Calculated properties

O vacancy with added H near the interface of SiO2 on the polar faces of 4H-SiC, 0.7 Å into a-SiO2 from interface 2, SiO2/4H-SiC(000-1) (C face) / r2SCAN meta-GGA (remark: one site in one model; not checked against measurements) / binding energy (positive if bound) relative to interstitial H 7.0 Å into the 4H-SiC (Fermi level at the VBM of 4H-SiC) 2.04 eV / binding energy (positive if bound) relative to interstitial H 7.0 Å into the 4H-SiC (Fermi level at mid-gap of 4H-SiC) 2.40 eV / binding energy (positive if bound) relative to interstitial H 7.0 Å into the 4H-SiC (Fermi level at the CBM of 4H-SiC) 1.61 eV